Calculations on tetragonal Yb2SnGe2 in P4/mbm with DFT-r2SCAN (remark: doubtful: the average over energy may be far from the value at the Fermi level itself, and can even change the other way) yield a DOS within ~0.4 eV of EF of 4.247 states/eV per atom.
With HISS, we obtain for neutral carbon at an interstitial site (C_i) in tetragonal Y2PdAg in P4/mmm (32-site supercell) a DOS within ~0.4 eV of EF of 0.530 states/eV per atom.
Calculations on tetragonal TaNbW4Mo10 in P4/mmm with TM yield a V/N of 16 Å^3/atom.
Calculations on Hf3Sc3Ru4Ga2 in I4/mmm with PET-OMAD-S (machine-learned potential) yield a V/N of 17 Å^3/atom.
With MACE-MPA-0 (machine-learned potential), we obtain for monoclinic In4Se3S2 in C2/m an E_form of -0.5 eV per atom.
With DFT-PBEsol, we obtain for a (001) thin film of Pd4Au3 (roughly 10 Å in thickness, a {110} face of the cubic parent, outermost palladium substituted with silver) a DOS within ~0.2 eV of EF of 0.433 states/eV per atom.
With r2SCAN+SOC, we obtain for rhombohedral Ti2V3Ir in R-3m a V/N of 15 Å^3/atom.
Calculations on a 2D sheet of rhombohedral BiAsSe3 in R3m (1-layer) with vdW-DF-C09 yield a theoretical smallest direct gap of 1.234 eV.
Calculations on a (11-20)-oriented hexagonal Nb2CN surface in P63/mmc (6.2 Å thick) with r2SCAN+SOC yield a work function of 3.7 eV.
With HSE12s, we obtain for orthorhombic Al2Ga3Sb3Se3 in Pmm2 a theoretical band gap Eg of 0.9 eV.
Calculations on a (110)-oriented tetragonal Sc5Co4Sn surface in P4/mmm (4.3 Å thick) with HSE12s yield a theoretical band gap Eg of 0.0 eV.
Calculations on neutral zirconium on the niobium site (ZrNb) in rhombohedral Zr3NbC2N2 in R-3m (32-site supercell) with WC yield a DOS within ~0.4 eV of EF of 0.309 states/eV per atom.
Calculations on the (100) surface of HfPd4In3 in I4/mmm (11.6 Å film) with DFT-r2SCAN yield a mean nearest-neighbor separation of 2.768 angstrom, a distance between the top and bottom atomic planes of the slab of 9.739 angstrom and a shortest interatomic distance of 2.669 angstrom.
With v2-sregTM, we obtain for a cadmium substitutional on magnesium (CdMg) in tetragonal MgHfBi in I4/mmm (25% Cd doping) a DOS within ~0.4 eV of EF of 0.450 states/eV per atom.
With DFT-PBEsol, we obtain for tetragonal NbMoWCrN2 in P4mm a net magnetization of 0.3 μ_B/atom.
With r2SCAN+D3(BJ)-ATM+SOC, we obtain for a 2D sheet of rhombohedral indium(II) sulfide (InS) in R-3m (1-layer) an electron effective mass m* of 0.25 m0.